First-principles data

Formula & Space group & Theory & Result \\
\hline
AuInNiPd & Pmmm & r2SCAN meta-GGA & calculated band gap with spin-orbit coupling 0.00 eV \\
CaO$_3$Te & P2$_1$ & r2SCAN meta-GGA & bulk over shear modulus 1.46; longitudinal sound speed 3.68 km/s; transverse sound speed 2.20 km/s; mean sound speed 2.43 km/s; Debye temperature 281 K; minimum lattice thermal conductivity 0.67 W/(m K) \\
BiGaIn & P2$_1$/m & r2SCAN+rVV10 & energy of formation 0.1 eV per atom \\
C$_{12}$H$_{17}$NO$_4$ & C2/c & r2SCAN+rVV10 & electron density of states mass 14 m_e; effective density of conduction states at 300 K 1.3e+21 per cm³; distance to the next conduction band 0.00 eV; hole mass 27 m_e; hole density of states mass 21 m_e; effective density of valence states at 300 K 2.3e+21 per cm³ \\
LaSc3Zn2 & P4/mmm & r2SCAN meta-GGA & resistivity times mean free path along worst axis 68.2 ×10⁻¹⁶ Ω m² \\
HgLaTe$_3$Tl & Cmcm & r2SCAN+rVV10 & electrons per atom (filled shells, Hg 5d) 9.9; band centre from the valence band top (filled shells, Hg 5d) -6.93 eV; electrons per atom (filled shells, Te 5s) 1.8; band centre from the valence band top (filled shells, Te 5s) -10.42 eV; electrons per atom (filled shells, Te 5p) 4.6; band centre from the valence band top (filled shells, Te 5p) -1.67 eV \\
Ba$_2$InO$_6$Re & Fm$\bar{3}$m & HSE06 hybrid DFT & calculated band gap 1.0 eV \\
AuV$_2$ & C2/m & r2SCAN meta-GGA & mean Bader basin volume (V) 12.0 Å³; mean Bader basin volume (Au) 20.6 Å³ \\
Bi$_2$CrZr$_4$ & I4/mcm & r2SCAN meta-GGA & electrons per atom (filled shells, Bi 6p) 3.7; band centre from the Fermi level (filled shells, Bi 6p) -2.45 eV \\
CuGaLa$_2$Se$_5$ & Cmc2$_1$ & r2SCAN+rVV10 & elastic constant (C11) 127 GPa; elastic constant (C12) 34.8 GPa; elastic constant (C13) 38.7 GPa; elastic constant (C22) 81.2 GPa; elastic constant (C23) 34.9 GPa; elastic constant (C33) 88.0 GPa \\
La$_3$Mg$_2$Pt$_3$ & P6$_3$/mcm & r2SCAN meta-GGA & resistivity times mean free path along worst axis 26.7 ×10⁻¹⁶ Ω m² \\
Au$_3$CoY$_4$ & P4/mmm & r2SCAN meta-GGA & states at Fermi level with spin-orbit coupling 0.52 per eV per atom \\